When intermetallic YScAu2Sn2 [P-4m2] is calculated with HSE, the theoretical minimum direct band gap is 0.29 eV.
When LiBF4 [C2221] is calculated with r²SCAN, the enthalpy of formation is -3.17 eV/atom. When LiBF4 (P3121) is measured, the formation enthalpy is -1876 kJ/mol (298 K).
When Ta3B4 [Immm] is calculated with r2SCAN, from the Fermi surface, the average plasma frequency ωp is 6.03 eV.
When yttrium scandium rhodium boride (YScRh2B4) [Pmn2_1] is calculated with GGA-PBE, the enthalpy of formation is -0.74 eV/atom.